First-principles data

Compound, Case, Method, Remark, Result
N3≡Si• dangling bond near the Si3N4/GaN(1-100) interface, "4.5 Å into the amorphous Si3N4 from interface 1, Fermi level at the VBM of GaN, against H2 molecules", DFT-r2SCAN, one site in one model; not checked against measurements, "E_f from the H-passivated site, q = +1 -0.96 eV; E_f from the H-passivated site, q = 0 1.51 eV; E_f from the H-passivated site, q = -1 4.21 eV"
a Ge dangling bond (backed by three Ge) near the interface of GeO2 on Ge(110), "0.9 Å into the Ge from interface 1, Fermi level at the VBM of Ge, against H2 molecules", HISS, one site in one model; not checked against measurements, "E_f from the H-passivated site, q = +1 1.07 eV; E_f from the H-passivated site, q = 0 0.93 eV; E_f from the H-passivated site, q = -1 1.32 eV"
non-bridging O bonded to one Hf near the a-HfO2/1L WSe2 interface, "1.3 Å into the amorphous HfO2 from interface 1, Fermi level at the VBM of monolayer WSe2, against H2 molecules", HISS, one site in one model; includes a wider rearrangement of the stack; not checked against measurements, "E_f from the H-passivated site, q = +1 2.82 eV"